LaCu2P2 [P-3m1] by r²SCAN => ε2^inter(3 eV) 10, ε2^inter(5 eV) 9.1
C2H9Cl2NNiO4 [P21] by r2SCAN+U+rVV10 => G 14.7 GPa, elastic modulus 38.1 GPa, Poisson's ratio 0.29, density 2.21 g/cm^3, hydrostatic bulk modulus 30.6 GPa, elastic anisotropy (universal index) 0.29
MnRu5 [Cm] by r²SCAN => formation energy -0.01 eV per atom
LaBiO2Se [P21/m] by r²SCAN => B0 78 GPa